[r²SCAN molecular dynamics] (0001) facet of a graphite crystal, one impact of a neutral 5 eV Ar atom, incidence angle 60° from the surface normal, impact parameters 1.74 and 1.03 Å to two top-layer C atoms, slab at 0 K (remark: not checked against measurements; one trajectory, not a mean): exit angle of the reflected Ar (from the normal) = 68 degrees, scattering angle of the reflected Ar (from its incident direction) = 52 degrees
[r²SCAN molecular dynamics] fluorinated monoclinic HfO2(-111), with 18.3 F per nm², one impact of a neutral 15 eV Ar atom, incident along the normal, on a line that passes 1.14 Å from F 1.0 Å above the top and 1.30 Å from Hf 0.5 Å below the top, slab at 0 K (remark: not checked against measurements; one trajectory, not a mean): exit angle of the reflected Ar (from the normal) = 19 degrees, scattering angle of the reflected Ar (from its incident direction) = 161 degrees